According to HSE06 hybrid DFT, In₂Pd in I4/mcm has a density of states N(E) averaged over approximately E_F ± 0.4 eV of 0.326 states/eV per atom and a highest Γ-point phonon frequency of the simulation cell of 192.1 cm-1.
At the r2SCAN meta-GGA level, Cr₁₀W in C2/m shows a density of states N(E) averaged over approximately E_F ± 0.4 eV of 0.673 states/eV per atom.
According to DFT (PBEsol), Co6Sn5Al in Cmmm (+3.6% biaxial strain in the (010) plane) has a density of states N(E) averaged over approximately E_F ± 0.4 eV of 0.681 states/eV per atom, a spin polarisation of the electronic states near the Fermi level of -29.38 %, a largest atomic spin magnetic moment of 0.652 μB, an energy relative to the unstrained structure of 14.58 meV per atom and an average of the two in-plane principal stresses (tension taken as positive) of 4.487 GPa.
According to DFT (PBEsol), ZrB₂C in R3̄m has a density of states N(E) averaged over approximately E_F ± 0.4 eV of 0.299 states/eV per atom, a Hill-averaged shear modulus G_H of 119.0 GPa, a Young's modulus (Voigt–Reuss–Hill average) of 301.6 GPa, a C11 of 522.9 GPa, a C12 of 143.7 GPa and a C13 of 73.68 GPa.
At the DFT (PBEsol) level, Zr₅HfN₆ in P6̄2m shows a density of states N(E) averaged over approximately E_F ± 0.4 eV of 0.576 states/eV per atom, a Hill-averaged shear modulus G_H of 76.19 GPa, a Young's modulus (Voigt–Reuss–Hill average) of 205.3 GPa, a C11 of 301.3 GPa, a C12 of 224.2 GPa and a C13 of 125.0 GPa.
At the r2SCAN meta-GGA level, TiNiCo6 in I4/mmm (remark: doubtful) shows a density of states N(E) averaged over approximately E_F ± 0.4 eV of 0.879 states/eV per atom, a spin polarisation of the electronic states near the Fermi level of -71.10 % and a largest atomic spin magnetic moment of 1.598 μB.
According to MGGAC, GaY₃Se₂ in C2/m has a density of states N(E) averaged over approximately E_F ± 0.4 eV of 0.336 states/eV per atom.
According to DFT (PBEsol), Mg4Pd2GaAl in P-62m (remark: doubtful: the k-mesh, or the interpolation on it, may be too coarse) has a density of states N(E) averaged over approximately E_F ± 0.4 eV of 0.290 states/eV per atom.
According to BEEF-vdW, Sn4Zn4Te3Se5 in Cmm2 (Cmm2 order with 42% unlike pairs) has a density of states N(E) averaged over approximately E_F ± 0.4 eV of 0.131 states/eV per atom.
At the TM level, Ge₃Sc₂Se₃Te₃ in R3m (biaxial ε_∥ = +1.2%, (0001) plane) shows a density of states N(E) averaged over approximately E_F ± 0.4 eV of 0.231 states/eV per atom.
At the GAM level, Au₃CuNi₈ in P6̄m2 (at a pressure of 3 GPa) shows a density of states N(E) averaged over approximately E_F ± 0.4 eV of 1.494 states/eV per atom, a spin polarisation of the electronic states near the Fermi level of -71.75 % and a largest atomic spin magnetic moment of 0.612 μB.
According to mBEEF, Cd₂Sn₄S₃Te₃ in P3m1 (keeping the Sn₄Ge₂S₃Te₃ lattice) has a density of states N(E) averaged over approximately E_F ± 0.4 eV of 0.123 states/eV per atom.